First-principles data

Q: What does AM05 give for the (010) surface of orthorhombic Mo6Ag intermetallic (#69) (t_film = 10.9 Å)?
A: The density of electronic states g(E) within roughly 0.2 eV on either side of the Fermi level is 0.759 states/eV per atom.

Q: What does r²SCAN give for the (100) surface of tetragonal ordered W0.5Mo0.5 (#129) (t_film = 11.1 Å) (remark: doubtful)?
A: The density of electronic states g(E) within roughly 0.2 eV on either side of the Fermi level is 0.694 states/eV per atom.

Task: estimate the LDA result for a 2D sheet of monoclinic manganese tin selenide MnSnSe4 (#10) (thickness of 3 layers).
Answer: density of electronic states g(E) within roughly 0.2 eV on either side of the Fermi level 0.371 states/eV per atom, spin polarization near the Fermi level -1.27 % and largest local spin magnetic moment μ_spin 2.881 μB

Q: What does HISS give for the (100) surface of tetragonal TaRuRhGa intermetallic (#119) (t_film = 4.1 Å)?
A: The density of electronic states g(E) within roughly 0.2 eV on either side of the Fermi level is 0.619 states/eV per atom.

Task: estimate the AM05 result for tetragonal tantalum tungsten boride Ta2WB2 (#127).
Answer: density of electronic states g(E) within roughly 0.2 eV on either side of the Fermi level 0.225 states/eV per atom

Task: estimate the HISS result for a (100) film of Pt3Ni (about 8 Å thick, with W for the outermost Ni) (remark: doubtful: a missing or small moment may come from starting with too little spin, or none).
Answer: density of electronic states g(E) within roughly 0.2 eV on either side of the Fermi level 0.595 states/eV per atom

Task: estimate the AM05 result for the (001) surface of orthorhombic CaMgIn intermetallic (#62) (t_film = 8.7 Å).
Answer: density of electronic states g(E) within roughly 0.2 eV on either side of the Fermi level 0.882 states/eV per atom

Q: What does vdW-DF3-opt2 give for the (10-10) surface of hexagonal niobium nickel silicide Nb2Ni3Si (#194) (t_film = 8.3 Å)?
A: The density of electronic states g(E) within roughly 0.2 eV on either side of the Fermi level is 1.293 states/eV per atom.

Q: What does PBEsol give for the (100) surface of tetragonal Mg5La2Sc intermetallic (#139) (t_film = 7.5 Å) (remark: doubtful: the cell's symmetry or starting geometry may have kept it from a lower structure)?
A: The density of electronic states g(E) within roughly 0.2 eV on either side of the Fermi level is 1.276 states/eV per atom.

Task: estimate the HSE06 result for the (010) surface of La3Au2As4 (C2/m) (8.4 Å film).
Answer: density of electronic states g(E) within roughly 0.2 eV on either side of the Fermi level 0.224 states/eV per atom

Q: What does HSE06 give for the (110) surface of LaO (I-43m) (10.5 Å film)?
A: The density of electronic states g(E) within roughly 0.2 eV on either side of the Fermi level is 0.496 states/eV per atom.

Q: What does PBEsol give for the (100) surface of orthorhombic yttrium nickel silicide Y3Ni2Si2 (#71) (t_film = 8.0 Å)?
A: The density of electronic states g(E) within roughly 0.2 eV on either side of the Fermi level is 0.944 states/eV per atom.

Task: estimate the WC result for In2PAs (P4/mmm).
Answer: density of electronic states g(E) within roughly 0.2 eV on either side of the Fermi level 0.533 states/eV per atom and mean Fermi speed 6.949 10⁵ m/s

Task: estimate the PBEsol result for the (110) surface of tetragonal Nb5Cr4Fe intermetallic (#123) (t_film = 6.5 Å).
Answer: density of electronic states g(E) within roughly 0.2 eV on either side of the Fermi level 1.164 states/eV per atom, spin polarization near the Fermi level -7.95 % and largest local spin magnetic moment μ_spin 1.473 μB

Q: What does HSEsol give for tetragonal TaCo8 intermetallic (#139)?
A: The density of electronic states g(E) within roughly 0.2 eV on either side of the Fermi level is 0.402 states/eV per atom, the spin polarization near the Fermi level is -2.66 % and the largest local spin magnetic moment μ_spin is 1.926 μB.

Q: What does r²SCAN give for the (100) surface of tetragonal TaNb6 intermetallic (#139) (t_film = 4.9 Å)?
A: The density of electronic states g(E) within roughly 0.2 eV on either side of the Fermi level is 0.858 states/eV per atom.